DFT results

diamond cubic elemental silicon [No. 227], Sn_Si–B_Si pair, charge -1, C3v symmetry, local vibrational mode: the 2nd highest of 2 / HSE06 at r2SCAN's lattice / harmonic frequency calculated in the 64-atom host supercell with one k-point: 555 cm^-1
β-Si3N4(0001) with 6.0 NH2/nm² and 6.0 NH/nm², band of the symmetric N-H stretch of hydrogen-bonded NH2 bonded to Si (one mode per cell) at the reacting site after the step N-H* + HfCp(NMe2)3 → N-Hf(C5H5)(NMe2)2* + HNMe2, slab model with a cell area of 1.5 nm² / rev-vdW-DF2 (remark: such values missed their lab check in r2SCAN+rVV10; the product may have lower forms) / ω_harm: 3325 cm^-1
Ge(100)-(2×1) with the dangling bond of each dimer atom saturated by H, band of the rock of CH3 bonded to N (mixed with the N-C stretch of CH2 bonded to C and N; the higher in wavenumber of 2 such; 3 modes per cell) at the reacting site after the step Ge-H* + Hf(NEtMe)4 → Ge-Hf(NEtMe)3* + HNEtMe, slab model with a cell area of 1.3 nm² / rev-vdW-DF2 (remark: the product may have lower forms) / intensity-weighted harmonic frequency ΣI_iω_i/ΣI_i: 1223 cm^-1
beta-gallium sesquioxide, C_i center, charge +2, C1 symmetry, local vibrational mode: the 3rd highest of 3 / r2SCAN (remark: its lab check passed, but had no case like this; may lie within the host's longitudinal optical band) / harmonic vibrational wavenumber: 826 cm^-1 / ω_harm (¹²C → ¹³C at the defect's C): 821 cm^-1
amorphous SiO2 with a surface OH density of 4.1 nm⁻², band of the bend of OH bonded to Si (mixed with the Si-O stretch of OH bonded to Si; the 3rd highest in wavenumber of 3 such; 2 modes per cell) at the reacting site before the step O-H* + SiH3(NiPr2) → O-SiH3* + HNiPr2, slab model with a cell area of 1.5 nm² / r2SCAN+rVV10 (remark: such values missed their lab check in r2SCAN+rVV10; one small patch, and a learned potential made the glass; less sure, as it couples to atoms that were held) / intensity-weighted harmonic frequency ΣI_iω_i/ΣI_i: 861 cm^-1
theta-aluminum(III) oxide, V_Al–N_O pair, charge +3, at a 3-fold site of O, Cs symmetry, local vibrational mode: the highest of 2 / PBEsol at r2SCAN's lattice (remark: its lab check passed, but had no case like this) / harmonic vibrational wavenumber: 1127 cm^-1
hexagonal gallium mononitride, H_i–F_N pair, charge +1, C1 symmetry, local vibrational mode: the 2nd highest of 4 / r2SCAN / harmonic vibrational wavenumber: 1053 cm^-1 / harmonic frequency calculated in the 72-atom host supercell with one k-point: 1050 cm^-1 / harmonic LVM frequency ω after D-for-H substitution at the defect: 781 cm^-1
HfO2(-111) (monoclinic, hydroxylated, terminal OH 2.3/nm², bridging OH 2.3/nm²), band of the bend of OH bonded to two Hf (mixed with the antisymmetric Hf-O stretch of O bonded to three Hf; the 3rd highest in wavenumber of 5 such; one mode per cell) at the reacting site after the step O-HfCl3* + H2O → O-HfCl2(OH)* + HCl (earlier: HfCl4 binds at O-H and loses Cl as HCl), slab model with a cell area of 1.3 nm² / PBEsol (remark: such values missed their lab check in r2SCAN+rVV10; the product may have lower forms) / ω_harm: 657 cm^-1